Computed values

| crystal | symmetry | case | theory | result |
|---|---|---|---|---|
| VAgZn2 | #123 | - | r2SCAN | phonon-limited resistivity at 300 K 19.9 μΩ cm |
| Pb3Se2Te | #164 | - | LDA | volume 29.1 Å³/atom |
| PbCdSnSe3 | P3m1 | on the lattice of PbCdSnS3 | r2SCAN | density of states within about 0.2 eV of the Fermi level 0.013 states/eV per atom |
| MgZnSiS4 | Imma | - | BEEF-vdW | volume 18.8 Å³/atom |